DFT results

With r2SCAN meta-GGA, we obtain for europium dihydride (EuH2) (space group Pnma) a Bader partial charge averaged over Eu sites of 1.41 e and a Bader partial charge averaged over H sites of -0.71 e. Calculations on the Ca-Cu-Zn compound CaCuZn6 (space group P4/mmm) with r2SCAN meta-GGA yield a Bader partial charge averaged over Ca sites of 1.40 e, a Bader partial charge averaged over Cu sites of -0.41 e and a Bader partial charge averaged over Zn sites of -0.16 e.